{"compound": "cadmium titanium carbide (CdTi2C)", "space_group": "#160", "method": "rMS-RPBEl", "E_form [eV per atom]": -0.58}
{"compound": "Pt-Rh-Cu compound Pt2RhCu3", "space_group": "#123", "method": "MACE-MPA-0 (machine-learned potential)", "polycrystalline shear modulus in the Voigt-Reuss-Hill approximation [GPa]": 61.22, "Young's modulus (Voigt–Reuss–Hill average) [GPa]": 163.9, "c11 [GPa]": 283.4, "c12 [GPa]": 87.19, "c13 [GPa]": 148.6, "c33 [GPa]": 192.5}
{"compound": "iron gold carbide (Fe2AuC)", "space_group": "#12", "method": "DFT-PBEsol", "calculated VBM–CBM gap [eV]": 0.00}
{"compound": "silver iron vanadium sulfide (Ag2FeVS4)", "space_group": "#38", "method": "DFT-r2SCAN", "remark": "not the ground state", "E_form [eV per atom]": -0.55}